crystal  space group  case  method  remark  result
Sn2NiF6  -  Pt substituting for Ni in a sheet, 1 in 4  LDA+U  doubtful  ionization potential 6.42 eV
AsSe2  C2/m  sheet, 1 layer  DFT (LDA)  -  electron affinity 4.17 eV